PBEsol+DMFT gives MnCoSb (space group Fm-3m) a max. long-lived d moment (PM state) of 3.652 μ_B and a largest instantaneous d-shell magnetic moment of 3.774 μ_B.